Simulation summary

clean tungsten (110) surface, reaction C4H9S* + H2 → BuSH + H* at a full inhibitor layer of butanethiol (bound by BuSH → C4H9S* + ½ H2; 6.1 per nm²), supercell area 1.48 nm², p<sub>gas</sub> = 10 Pa by transition-state theory on r²SCAN+rVV10 (remark: this method missed its lab check on layers' densities and losses; a higher saddle may lie on the way; a lower path may exist) → log10 of the rate constant of the reverse reaction in s⁻¹ at 250 °C 11.7, log10 γ (γ = reaction probability per collision) at 250 °C -17.5
amorphous InGaZnO<sub>4</sub> with 6.9 OH/nm², tricarbonyl(2,3-dimethylbutadiene)ruthenium adsorbed, supercell area 1.16 nm², p<sub>gas</sub> = 10 Pa by transition-state theory on HSE06-D3(BJ)//r²SCAN+rVV10 (remark: not checked against measurements; one patch of a glass that a learned potential made; the slab has a lower form) → log10 θ<sub>eq</sub> of the intact molecule at 250 °C, neglecting reactions -5.7